transition-state theory on rev-vdW-DF2//r²SCAN+rVV10 (no better than guessing on published processes) run on surface pair a-Si3N4 (NH2 at 4.3 nm⁻², NH at 4.3 nm⁻²) versus a-SiO2 (OH at 4.1 nm⁻²), initial uptake of (ethylcyclopentadienyl)(pyrrolyl)ruthenium with no inhibitor, at 10 Pa precursor (remark: this method missed its lab check on sticking probabilities; first steps on ideal surfaces, not a film's selectivity; one patch of a glass that a learned potential made; the slab has a lower form; this approach missed its lab check on selectivity; uptake on SiO2 is rough) finished: log10 of the ratio of the uptake rate on Si3N4 to that on SiO2 at 250 °C = -8.3, log10 of the ratio of the uptake rate on Si3N4 to that on SiO2 at 350 °C = -6.9